Calculated properties

tetragonal Ba2Pt3PdGe4 (space group P-4m2), V_Ba (q = 0), 30-atom cell by r²SCAN => near-Fermi-level density of states (DOS, window half-width ≈ 0.4 eV) 0.507 states/eV per atom
trigonal InSiTe3 (space group P-31m), Nb_In, 1 in 6 by r²SCAN => theoretical largest E_g near the Fermi energy 0.367 eV, theoretical electronic gap between occupied and empty levels 0.000 eV
(100)-oriented α-LiNbWO6 surface, 9.4 Å film by r²SCAN+rVV10 => theoretical band gap 3.4 eV
Sc6MoAs2 (space group P-62m) by r²SCAN => cell volume per atom 21 Å3/atom
orthorhombic Y2SeSTe (space group Imm2) by r²SCAN => compression modulus 46 GPa
hexagonal perovskite Ba5Nb4O15, Ca_Nb (3-fold site), 1 in 4 by GGA-PBEsol => energy of substitution 7.3 eV
(100)-oriented orthorhombic SrPd2Sb surface (space group Pnma), 11.6 Å film by r²SCAN => work function 4.1 eV
tetragonal HfIn2 (space group P4/mmm), V_Hf (q = 0), 24-atom cell by r²SCAN+D3(BJ) => near-Fermi-level density of states (DOS, window half-width ≈ 0.4 eV) 0.673 states/eV per atom
trigonal HgO (space group P3_221), Se_O, 1 in 12 by LAK (remark: doubtful: it includes the strain energy of another functional's geometry) => energy of substitution 1.0 eV
cubic MgNi2Al (space group Fm-3m) by LDA => theoretical band gap 0.0 eV
Ca6FeN5 (space group P63/mcm), neutral F interstitial, 24-atom cell by HSE => total magnetic moment per cell 5 Bohr magnetons, highest spin moment of any atom 2.548 Bohr magnetons
rhombohedral SnZrCl6 (space group R-3), V_Sn (q = 0), 32-atom cell by TPSSh (remark: doubtful) => theoretical largest E_g near the Fermi energy 1.423 eV
monoclinic ordered Sn0.25Si0.25Ge0.5 (space group Pm), Sn_Ge (q = 0) (next to 3 Ge and 1 Sn), 32-atom cell, from the pure elements by LDA (remark: doubtful: it includes the strain energy of another functional's geometry) => E_form -0.1 eV
hexagonal RhB (space group P6_3/mmc) by r²SCAN+rVV10 (remark: doubtful: it includes the strain energy of another functional's geometry) => E_f -0.4 eV per atom
trigonal Hf3Zr2Se7Te3 (space group P3m1), S_Se (site 6 of 7), 1 in 21 by rev-vdW-DF2 (remark: doubtful: it includes the strain energy of another functional's geometry) => energy of substitution -0.6 eV
cubic MoMn2Co (space group Fm-3m), V_Mo (q = 0), 32-atom cell, from the pure elements by GGA-PBEsol (remark: doubtful) => E_form 2.2 eV